Calculated properties

1. α-cristobalite SiO2 cut along the (101) plane and hydroxylated to 4.9 Q³ Si–OH groups per nm², etch step (*O)2SiF2 + PF5(g) → (*O)SiF3 + *OPF4 (PF5 breaking the Si-O back bond; once the site has reacted with 1 HF), cell area 1.63 nm²: r2SCAN+rVV10 Si-F distance at the transition state (a bond that the reaction forms) 1.76 Å, O-P distance at the transition state (a bond that the reaction forms) 1.78 Å, scissile F–P bond length in the transition structure 1.90 Å, scissile Si–O bond length in the transition structure 2.07 Å
2. Si(111) covered by 1 ML F (one per top Si atom), etch step (*Si)3Si• + SF4(g) → (*Si)3SiF + SF3(g) (the dangling bond taking F from SF4), 1.15 nm² supercell: r2SCAN+rVV10 Si-F separation at the saddle point (bond formed in the reaction) 2.08 Å, r(F-S) at the TS, bond broken 1.96 Å, lower bound on the imaginary frequency of the transition state 222 1/cm
3. amorphous Si3N4 with 4.3 × 10¹⁴ F/cm² and 4.3 × 10¹⁴ NH/cm², etch step (*N)2SiF2 + HF(g) + H2O(g) → (*N)SiF3 + *NH + H2O(g) (HF breaking the Si-N back bond, with H2O as the proton's relay; once the site has reacted with 1 HF), fourfold-coordinated Si, initially 1.58/1.58 Å from its F neighbors and 1.72/1.74 Å from its N neighbors, 1.72 Å bond dissociates, 1.16 nm² simulation cell: r2SCAN+rVV10 (remark: one patch of a glass that a learned potential made; one site of one small amorphous model; the saddle covers only part of the step; the surface is metastable, as it has a lower form) Si-F distance at the transition state (a bond that the reaction forms) 1.89 Å, O-H distance at the transition state (a bond that the reaction forms) 1.13 Å, N-H distance at the transition state (a bond that the reaction forms) 1.50 Å, scissile F–H bond length in the transition structure 1.23 Å, scissile O–H bond length in the transition structure 1.09 Å, scissile Si–N bond length in the transition structure 1.83 Å
4. H-terminated Si0.5Ge0.5(100)-(2×1) surface with one H per dimer atom, etch step (*Ge)(*GeH)(*Si)SiF + HF(g) + H2O(g) → (*Ge)(*Si)SiF2 + *GeH2 + H2O(g) (HF breaking the Si-Ge dimer bond, with H2O as the proton's relay), initial bond lengths at one Si site: Si–F 1.61 Å, Si–Si 2.36 Å, Si–Ge 2.39 and 2.45 Å, cell area 1.22 nm²: r2SCAN+rVV10 (remark: one random arrangement of the alloy; the saddle covers only a later part of the step) Si-F separation at the saddle point (bond formed in the reaction) 1.67 Å, O-H separation at the saddle point (bond formed in the reaction) 1.01 Å, Ge-H separation at the saddle point (bond formed in the reaction) 2.16 Å, r(F-H) at the TS, bond broken 1.53 Å, r(O-H) at the TS, bond broken 1.03 Å, r(Si-Ge) at the TS, bond broken 3.37 Å